GeS, atomically thin sheet, -1.2% equibiaxial in-plane strain by LDA => CBM depth below vacuum 3.93 eV
PtS2, atomically thin sheet by GGA-PBEsol => CBM depth below vacuum 4.60 eV
SnS2, atomically thin sheet, εxx = +4%, other strain components zero, x ∥ shortest lattice vector by r2SCAN+D3(BJ) => CBM depth below vacuum 5.42 eV
SnSSe, atomically thin sheet, +3% equibiaxial in-plane strain by PBE+SOC (remark: doubtful) => CBM depth below vacuum 5.24 eV
AlBAs2, atomically thin sheet by LDA => CBM depth below vacuum 3.64 eV
BiScSTe2, atomically thin sheet by r²SCAN (remark: doubtful) => CBM depth below vacuum 5.06 eV
PbO, atomically thin sheet by GGA-PBEsol => CBM depth below vacuum 2.04 eV
BiVBr6, sheet, +3% uniaxial strain along a shortest lattice vector by GGA-PBE => CBM depth below vacuum 5.75 eV
GaSbSe2Te, atomically thin sheet, +4.5% equibiaxial in-plane strain by GGA-PBE (remark: doubtful) => CBM depth below vacuum 5.56 eV
WTe2, sheet by r²SCAN => CBM depth below vacuum 3.74 eV
Bi5SbS9, atomically thin sheet, +2% equibiaxial in-plane strain by LAK => CBM depth below vacuum 5.26 eV
LiBr, atomically thin sheet by HSE => CBM depth below vacuum 1.64 eV